A Ga atom (neighbours O at 1.83, 1.85 and 1.87 Å; H at 1.63 Å; nearest metal Ga at 3.10 Å; 1.63 Å from the defect) at an O vacancy holding one H (charge +1; as H on metal; the missing O was bonded to 1 Ga and 2 Zn; nearest metals Ga at 1.7 Å, Zn at 1.8 Å, Zn at 2.4 Å, Zn at 3.3 Å and Zn at 3.4 Å) in underdense amorphous InGaZnO4 of density 5.53 g/cm³ was studied in LAK ΔSCF on r2SCAN geometries (remark: not checked against measurements; a learned potential made the glass; without the cell's charged background, about 0.2 eV higher per unit of positive charge), where its Ga 2p core-level binding energy shift relative to the Ga average in the defect-free film equals 0.48 eV.

A Ga atom (neighbours O at 1.87, 2.00, 2.05 and 2.06 Å; H at 1.52 Å; nearest metal Ga at 3.03 Å; 1.52 Å from the defect) at an O vacancy holding one H (charge -1; as H on metal; the missing O was bonded to 3 Ga; nearest metals Ga at 1.1 Å, Ga at 1.6 Å, Ga at 2.5 Å, Ga at 3.1 Å and Ga at 3.4 Å) in amorphous Ga2O3 was studied in r2SCAN ΔSCF (remark: not checked against measurements; a learned potential made the glass; metals trap two of the electrons, and in HSE06 such forms are almost never as stable as charge +1; without the cell's charged background, about 0.2 eV higher per unit of positive charge), where its Ga 2p core-level binding energy shift relative to the Ga average in the defect-free film equals -0.51 eV.